First-principles data

cubic yttria, oxygen self-interstitial paired with a substitutional germanium impurity at the yttrium site, charge 0, spin 1/2, on the Y site with 6 O at a mean 2.28 Å, about C1 symmetry, nucleus: Y with 7 O at 2.18 to 2.61 Å, 2.18 Å from the atom with the most spin by r2SCAN on HSE06 geometries (remark: this charge is never the stable one; the isotropic part lacks core polarization) -> ⁸⁹Y Fermi contact coupling a_iso 2.52 MHz, ⁸⁹Y dipolar hyperfine coupling constant T (A∥ = A_iso + 2T) -0.45 MHz
α-aluminum oxide, oxygen self-interstitial paired with a substitutional yttrium impurity at the aluminum site, charge +2, spin 1, about C1 symmetry, nucleus: Y with 8 O at 2.07 to 2.96 Å, part of the defect, 4.21 Å from the atom with the most spin by HSE06 (remark: the isotropic part lacks core polarization) -> ⁸⁹Y Fermi contact coupling a_iso -3.00 MHz, ⁸⁹Y dipolar hyperfine coupling constant T (A∥ = A_iso + 2T) -1.18 MHz